Computed values

r²SCAN on HSE06 geometries gives a vacant N site paired with a Si-on-N antisite defect (VN–SiN) in β-silicon nitride in P63/m (charge -3, spin 1/2, on the N site with 3 Si at a mean 1.74 Å and the N site with 3 Si at a mean 1.74 Å, about C1 symmetry, nucleus: N with 3 Si at 1.71 to 1.86 Å, 1.86 Å from the atom with the most spin) a quadrupolar coupling constant C_Q for nitrogen-14 of -2.13 MHz and a Voronoi atomic spin population ρ of 0.073 electrons.
r²SCAN on HSE06 geometries predicts that Mg on Ga's site next to a vacancy of Ga in wurtzite GaN in P63mc (charge -1, spin 3/2, about C1 symmetry, nucleus: N with 3 Ga at 1.93 to 1.94 Å, 3.6 Å from the atom with the most spin) has a quadrupolar coupling constant C_Q for nitrogen-14 of 3.58 MHz and a Voronoi atomic spin population ρ of 0.774 electrons.